| Crystal | System | Theory | Remark | Result |
|---|---|---|---|---|
| transition state for diffusion of S into the Si-terminated C54-TiSi2(111) surface | axes a < b < c, 1.5 S atoms/nm², between its most stable site up to 2.15 Å deep and that 2.15 to 4.3 Å deep | rev-vdW-DF2 | the clean surface is partly reconstructed; the saddle leads to a state with a displaced host atom | vertical offset of S above the highest atoms of the clean substrate -4.20 angstrom; shortest d(S–Ti) 2.21 angstrom; shortest d(S–Si) 2.23 angstrom; Bader net atomic charge Q(S) -1.50 e |
| interstitial S atom beneath the Mo(100) surface | energetically most favourable site 2.15–4.3 Å into the slab, at 1.3 S atoms per square nanometre | rev-vdW-DF2 | - | vertical offset of S above the highest atoms of the clean substrate -4.35 angstrom; shortest d(S–Mo) 2.16 angstrom; Bader net atomic charge Q(S) -1.12 e |
| transition state for inward diffusion of S at CoAl(110) with mixed Al/Co termination | 1.5 S atoms/nm², between the most stable surface site and the most stable site 2.15–4.3 Å below the surface | rev-vdW-DF2 | the saddle leads to a state with a displaced host atom | vertical offset of S above the highest atoms of the clean substrate -4.10 angstrom; shortest d(S–Co) 1.94 angstrom; shortest d(S–Al) 2.04 angstrom; Bader net atomic charge Q(S) -1.48 e |